Computed values

* RbAgZnSe2 (#12), Ni substitutional on Ag, sublattice concentration 1/6: DD-r2SCANH (remark: doubtful) computed largest energy gap near the Fermi level 2.999 eV